CsRb₂VTe₄ (cesium rubidium vanadium telluride) (space group Pnma), element: V
functional: r²SCAN+U+V (U and V by linear response)
r2SCAN+U+V max. site moment: 0.00 μ_B